DFT results

r2SCAN predicts that HgCdSn$_2$S$_4$ [P2/m] (remark: doubtful: the cell and its end members may not have kept one structure) has a ΔE$_{mix}$ vs. P-3m1 SnHgS$_2$ and P-3m1 SnCdS$_2$ of 124.2 meV/atom.

PBEsol+DMFT gives Nb$_5$Ta$_2$(110) surface [I4/mmm] (6.9-Å-thick slab) a largest screened d-shell local moment in the paramagnetic phase of 0.162 μB, a highest instantaneous on-site magnetic moment of the d electrons of 1.792 μB and a quasiparticle mass enhancement of 1.098.

HSE06 predicts that GaAl$_3$In$_6$P$_4$As$_6$ [Pm] has a calculated E$_{gap}$ of 1.21 eV.

optB88-vdW predicts that Au substituting for Si in BaSi2 [P6/mmm] (12.5% Au) has a density of states within about 0.4 eV of the Fermi energy of 0.426 states/eV per atom.